Simulation summary

[TASK] an O vacancy near the interface of amorphous Al2O3 on SnO(001), 2.7 Å into the SnO from interface 1 (remark: one site in one model; one charge is only metastable; includes a wider rearrangement of the stack; an unsure charge correction; the same calculation in HSE06 missed its lab check): defect transition level (+2/+1) above EV of SnO = 0.79 eV, defect transition level (+1/0) above EV of SnO = 2.41 eV